Computed values

| Compound | Functional | Remark | Activation barrier relative to the adsorbed reactant [eV] |
|---|---|---|---|
| reaction Ru(Cp)* → Ru* + (Cp)* on Ru(10-15) | rev-vdW-DF2 | this method missed its lab check | 1.04 |